Ti<sub>3</sub>MoN<sub>2</sub> (space group C2/m); hybrid DFT (HSE06); calculated electronic band gap 0.00 eV
KMnCl<sub>3</sub> (space group P4/mbm); PBEsol+DMFT (remark: not the ground state); calculated electronic band gap 4.54 eV
Hf2Ta2C3 (space group R3m), (11-20) surface, 6.4 Å film; hybrid DFT (HSE06); calculated electronic band gap 0.00 eV
Ga<sub>4</sub>NP<sub>2</sub>As(010) surface (space group Cm), film thickness 5.6 Å; hybrid DFT (HSE06); calculated electronic band gap 1.36 eV